ordered Ta0.125Nb0.875 (I4/mmm), neutral Nb antisite on the Ta site, 32-atom cell
functional: HSE06
electronic density of states near the Fermi level (within about 0.4 eV): 1.208 states/eV per atom